{"compound": "Li3Ti8O16", "space_group": "P-4m2, no. 115", "system": "[001] axis strained uniaxially by +1.5%", "method": "GFN1-xTB (tight binding)", "volume [Å^3/atom]": 9}
{"compound": "PbS", "space_group": "Cmcm", "method": "GW (G₀W₀@PBE)", "calculated E_g (direct) [eV]": 1.447, "observed": "PbS (rocksalt, Fm-3m): smallest direct gap = 0.41 eV (300 K)"}
{"compound": "Hg2PCl", "space_group": "R3m", "method": "SevenNet-l3i5 (machine-learned potential)", "E_form [eV atom⁻¹]": -0.2}
{"compound": "Li2TaNbO6", "space_group": "R3, no. 146", "method": "DFT (PBE)", "volume [Å^3/atom]": 11}
{"compound": "PdAl", "space_group": "R-3m, no. 166", "method": "SevenNet-0 (machine-learned potential)", "volume [Å^3/atom]": 15}
{"compound": "BaCaV2O6", "space_group": "P4/mmm", "system": "spins alternating (001) planes", "method": "DFT (PBE)", "DOS near E_F (about ±0.2 eV) [states/eV per atom]": 0.352, "energy difference E − E_FM (reference initialized as FM) [meV per V atom]": 3.17}
{"compound": "Na3BrI2", "space_group": "P-3m1, no. 164", "method": "DFT (PBE)", "m_h* (harmonic average over directions) [m_0]": 0.894}
{"compound": "GaAl5N4As2", "space_group": "P3m1, no. 156", "system": "(0001) biaxial strain, ε_∥ = +3%, ε_⊥ = 0", "method": "DFT (r2SCAN)", "DOS near E_F (about ±0.4 eV) [states/eV per atom]": 0.082}